Calculated properties

At the SevenNet-0 (machine-learned potential) level, CuHg₂GaTeS₃ in No. 8 shows a formation enthalpy of -0.3 eV/atom.
According to DFT (r2SCAN), a neutral manganese monovacancy (V_Mn) in Ti₂Mn₃Si in No. 194 (supercell of 36 atoms) has an avg. 1NN radial relaxation around the defect (+ outward, − inward) of -0.009 Å and a maximum displacement of a host atom from its unrelaxed position of 0.096 Å.
According to hybrid DFT (HSE06), Co₅InAl₄(110) surface in No. 123 (film thickness 4.0 Å) (remark: doubtful) has a work function of 4.4 eV.
At the HSE06+D3 level, GaS₂ in No. 2 shows a computed minimum direct band gap of 2.160 eV and a harmonic mean of the directional hole effective masses of 2.637 m₀.
At the DFT (PBEsol) level, a neutral lanthanum monovacancy (V_La) in Ba₂La₂CoTe₂O₁₂ in No. 148 (supercell of 38 atoms) shows a net spin magnetic moment per cell of 9 μ_B and a maximum spin magnetic moment on a single atom of 2.923 μ_B.
At the DFT (PBEsol) level, CsKS in No. 129 shows a C13 of 14.69 GPa, a C33 of 32.64 GPa, a C44 of 6.20 GPa, a VRH Poisson's ratio of 0.315, an isotropic aggregate VP of 2.942 km/s and an aggregate shear-wave velocity VS of 1.530 km/s.
At the hybrid DFT (HSE06) level, a (100) film of LaPtAuAl2 (about 9 Å thick (on the ordered crystal's own axes), with Ga for the outermost Al) shows a computed VBM–CBM gap of 0.0 eV.
At the DFT (PBEsol) level, the (110) surface of ZrCd in P4/nmm (8.7 Å film) shows a surface energy of 1.5 J m-2.
According to DFT (r2SCAN), neutral hydrogen at an interstitial site (Hᵢ) in LaRhGa in No. 129 (supercell of 24 atoms) has a maximum displacement of a host atom from its unrelaxed position of 0.104 Å.
At the DFT (PBEsol) level, oxygen incorporated on the fluorine sublattice (O_F) in BaPbF₆ in No. 166 (with 8.33% oxygen) shows a net spin magnetic moment per cell of 1 μ_B and a maximum spin magnetic moment on a single atom of 0.863 μ_B.
At the r²SCAN+rVV10 level, a neutral Sc-on-Ir antisite in Sc2IrCu in P4/mmm (32-atom cell, from the pure elements) shows a formation energy of 3.3 eV.
According to r²SCAN+SOC, thallium incorporated on the indium sublattice (Tl_In) in ZnIn₂ in No. 225 (1/16 substitution) (remark: doubtful) has a DOS within ~0.4 eV of EF of 0.295 states/eV per atom.